| formula | space group | system | functional | remark | result | experimental value |
|---|---|---|---|---|---|---|
| In3Al3P5As | P3m1 | neutral Al vacancy (site 2 of 3), 36-atom cell | GGA-PBEsol | doubtful: the moment doesn't fit the electron count, so bands are partly filled on this k-mesh | calculated largest spacing between adjacent energy levels near the Fermi level 0.878 eV; calculated energy separation between the highest filled and lowest empty states 0.000 eV | - |
| CdO (cadmium(II) oxide) | Fm$\bar{3}$m | neutral O vacancy, 32 atoms per supercell | optB88-vdW | - | calculated largest spacing between adjacent energy levels near the Fermi level 0.238 eV; calculated energy separation between the highest filled and lowest empty states 0.238 eV | undoped CdO (Fm-3m): optical gap = 2.3 eV (direct) |
| CuAu-I ordered In$_{0.5}$Ga$_{0.5}$As | - | neutral Ga interstitial, 32-atom cell, μ$_i$ = μ$_i$(pure element) | PET-OMAD-S (machine-learned potential) | - | ΔE$_f$ 1.70 eV | - |
| AlIn2GaO6 | R3 | - | MS2 | doubtful: it includes the strain energy of another functional's geometry | E$_f$ -2.00 eV per atom | - |
| CrB | Cmcm | (001) surface, 10.1 Å film | LDA | doubtful | work function 4.94 eV | CrB (Cmcm): work function = 3.03 eV (298 K) |
| HfTi2N3 | P-3m1 | - | GGA-PBE | - | density of electronic states g(E) within roughly 0.4 eV on either side of the Fermi level 0.367 states/eV per atom | - |
| ordered Ga$_{0.75}$Al$_{0.25}$As | P3m1 | (11$\bar{2}$0) surface, t$_{film}$ = 6.0 Å | LDA | - | ionization energy 5.49 eV | - |
| Al1 Cd1 In1 O4 | R3m | (11$\bar{2}$0) surface, t$_{film}$ = 5.0 Å | GGA-PBE | - | ionization energy 5.59 eV | - |
| Hf1 S3 Se1 Zr1 | Pm | P at the S position (site 3 of 3), on 1 of 12 sublattice sites | GGA-PBE | doubtful: it includes the strain energy of another functional's geometry | substitutional energy 2.54 eV | - |
| Au1 Ga1 Zn1 | - | (10$\bar{1}$0) surface slab, approximately 12 Å thick, indexed in the ordered unit cell, with Hg on the outermost Au sites | r²SCAN | - | work function 4.48 eV | - |
| Si2Ge3C7 | Cm | - | r²SCAN | - | cell volume per atom 11.6 A^3/atom | - |
| In4 S2 Se1 Te1 | Cm | nanosheet, 2 ML | HSE06@PBE | - | calculated bandgap 1.79 eV | - |